ScGeTaN₄ (P4₁, #76)
functional: a learned potential, harmonic, on a structure that the potential relaxed and DFT didn't
wavenumber of the lowest-lying q = 0 optical phonon computed with an ML potential (negative for an unstable mode): 74 cm^-1
highest Γ-point phonon frequency without LO-TO splitting (machine-learning potential): 832 cm^-1
lowest vibrational wavenumber among modes that double the unit cell (machine-learned force field, negative when imaginary): 71 cm^-1
most negative phonon frequency (MLIP, 0 if no imaginary modes): 0 cm^-1
highest phonon frequency from a machine-learned interatomic potential: 833 cm^-1
first moment of the normalised phonon DOS from a machine-learned potential: 412 cm^-1

Ti₃Rh₃SiP₂ (P6̄2m, #189)
functional: r2SCAN+rVV10
ΔH_f: -1.18 eV per atom

behierite (tantalum borate), temperature: 300, grain: 1000
functional: r2SCAN
phonon thermal conductivity κ_ph in the direction where it is highest, from the Boltzmann equation with r2SCAN at 300 K: 51.97 W/(m K)
mean κ_lat at 300 K with no phonon–isotope scattering (r2SCAN phonon BTE): 46.24 W/(m K)
four-phonon contribution to the total scattering rate of heat-carrying phonons at 300 K (BTE, r2SCAN): 2.3 %
phonon MFP at 50% of cumulative κ_L at 300 K from the Boltzmann transport equation with r2SCAN: 188.5 nm
κ_ph,a (300 K, r2SCAN BTE): 43.14 W/(m K)
κ_lat,b (300 K, BTE, r2SCAN): 43.14 W/(m K)

yttrium zirconate (Y₂Zr₂O₇) (P1̄, #2)
functional: r2SCAN
calculated density: 5.48 g/cm3
decomposition energy ΔE_d (compound minus competing phases): 24 meV atom⁻¹
cohesive energy: 7.40 eV per atom

Sr₂Ag₂Hg₂Nb₃O₁₀ (Cmmm, #65)
functional: r2SCAN+rVV10
spectral width of the transparent region above the lowest plasmon frequency: 1.08 eV
energy width of the hyperbolic regime: 0.92 eV
chroma C*: 9
L*: 54
color coordinate a*: 4
color coordinate b*: 8

Ba₅P₄ (Cmce, #64)
functional: r2SCAN+rVV10
incompressibility: 39 GPa

Li₄PdPt (P6/mmm, #191)
functional: PBEsol
calculated density: 6.84 g/cm3
decomposition energy ΔE_d (compound minus competing phases): 1 meV atom⁻¹
DOS(E_F): 0.22 per eV per atom

Zn₂AuInTe₄ (Pmn2₁, #31)
functional: r2SCAN
calculated electronic band gap: 0.63 eV

GaGeAs (P3m1, #156)
functional: r2SCAN+rVV10
atomic volume: 22.6 Å3/atom

Sn₄SbPTe₄ (C2/m, #12)
functional: r2SCAN
ΔH_f: -0.13 eV per atom

SnTa2MoSe3S3 (P63)
functional: HSEsol
high-frequency dielectric constant: 12.44
lowest optical phonon frequency at Γ: 31 cm^-1
highest optical phonon frequency for q → 0 including the nonanalytic term: 405 cm^-1
average Born effective charge of Mo: -3.27 e
greatest of the three principal refractive indices: 3.71

antimony telluroiodide (SbTeI) (R3̄, #148), temperature: 600, bands: hse06, doping: 21
functional: Boltzmann transport with scattering in proportion to the density of states (r2SCAN's bands fitted to HSE06's, with spin-orbit coupling)
Seebeck coefficient at 600 K and an electron concentration of 10²¹ cm⁻³ with a scattering rate proportional to the density of states: -4 μV K⁻¹
S (p-type, 10²¹ cm⁻³, 600 K, 1/τ ∝ DOS): 57 μV K⁻¹

BaPr₃Cu₄ (R3̄m, #166)
functional: r2SCAN+rVV10
modulus of elasticity in shear: 13 GPa
modulus of elasticity in tension: 35 GPa

Zn₄GeTe₅ (P3m1, #156), temperature: 300
functional: r2SCAN+rVV10
phonon thermal conductivity κ_ph in the direction where it is highest, from the Boltzmann equation with r2SCAN at 300 K: 5.03 W/(m K)
mean κ_lat at 300 K with no phonon–isotope scattering (r2SCAN phonon BTE): 4.28 W/(m K)
four-phonon contribution to the total scattering rate of heat-carrying phonons at 300 K (BTE, r2SCAN): 12.6 %
phonon MFP at 50% of cumulative κ_L at 300 K from the Boltzmann transport equation with r2SCAN: 47.9 nm
κ_ph,a (300 K, r2SCAN BTE): 5.03 W/(m K)
κ_lat,b (300 K, BTE, r2SCAN): 5.03 W/(m K)

SnGeSe₄ (I4̄, #82)
functional: HSE06
calculated electronic band gap: 2.22 eV

cadmium aluminate (CdAl₂O₄) (Pnma, #62), (110) facet
functional: r2SCAN
E_surf: 1.67 J m-2